The nitrogen–sulfur complex (N_{P}–S_{P}) in zinc-blende GaP (F-43m) (charge 0, spin 1/2, about Cs symmetry) was studied in r2SCAN on HSE06 geometries (remark: this charge is never the stable one), where its net spin magnetization summed over all Ga sites equals 0.52 electrons, its net spin magnetization summed over all N sites equals 0.10 electrons, its net spin magnetization summed over all P sites equals 0.33 electrons and its net spin magnetization summed over all S sites equals 0.06 electrons.
An O atom (bonded to C, and to Zn of the surface; accepting an H bond from O) of intact adsorbed acetylacetone (enol) on fluorinated wurtzite ZnO(10-10), with 11.9 F per nm² (coverage 0.75 per nm²) was studied in PBEsol ΔSCF on r2SCAN+rVV10 geometries (remark: not checked against measurements; the surface is metastable, as it has a lower form; at best metastable, as a reacted form is lower; a bond of the surface opens), where its O 1s binding energy shift relative to O bonded to C in gas-phase acetylacetone equals 1.47 eV.
Within HSE06, a •As≡Ga3 dangling bond with an added F, near the interface of HfO2 on GaAs(110) (0.9 Å into the GaAs from interface 1, the upper (110) face of GaAs against HfO2) (remark: one site in one model; the site was built around H, so may be tight; a lower structure may be missing; the passivant doesn't stay bonded at the defect; the defect moves or rebonds away from this site; not checked against measurements) is found to have a reaction energy ΔE of passivation by atom exchange with F2 molecules, for a Fermi level in the middle of the GaAs band gap (ΔE < 0 if exothermic) of -3.92 eV and a ΔEr of passivation by HF releasing 1/2 H2 (ΔEr < 0 exothermic), EF = midgap of GaAs of -1.01 eV.
a silicon dangling bond back-bonded to three silicon atoms near the interface of HfSiO4 with Si(001) (0.5 Å into the Si from interface 2, the lower (001) face of Si against HfSiO4, total charge 0, reaction: Si• + HCl → Si-Cl + H) was studied in r2SCAN + harmonic transition-state theory (remark: one path at one site in one model; a route with other bond changes is lower; the released atom ends up bonded, not free; only H's modes are counted; no tunnelling; not checked against measurements), where its hydrogen/deuterium rate ratio of the forward reaction at 125 °C equals 2.9, its hydrogen/deuterium rate ratio of the forward reaction at 400 °C equals 2.0, its reverse H/D kinetic isotope effect at 125 °C equals 3.3 and its reverse H/D kinetic isotope effect at 400 °C equals 2.1.